Computed values

When NpGaGe$_2$ (No. 123) is calculated with the free ion's multiplets, the 300 K effective moment of the f-block ion in the free-ion limit is 2.9 Bohr magnetons.
When DyZnGa (No. 194) is calculated with the free ion's multiplets, the 300 K effective moment of the f-block ion in the free-ion limit is 10.6 Bohr magnetons.